DFT results

Task: estimate the PET-OMAD-S+D3(BJ) (machine-learned potential) result for GaInNAs in P3m1.
Answer: polycrystalline shear modulus in the Voigt-Reuss-Hill approximation 30.08 GPa, VRH Young's modulus 81.34 GPa, elastic stiffness constant C11 129.5 GPa, elastic stiffness constant C12 72.45 GPa, elastic stiffness constant C13 61.76 GPa and elastic stiffness constant C33 180.1 GPa

Task: estimate the Stillinger-Weber (force field) result for Zn2SeTe in P3m1 (+1.5% biaxial strain in the (11-20) plane, other dimensions held).
Answer: softest optical mode frequency at q = 0 (negative if unstable) 75.42 cm⁻¹